Crystal  Space group  Theory  Calculated band gap [eV]
TlGaSeTe  Ima2  HSE06@PBE  0.9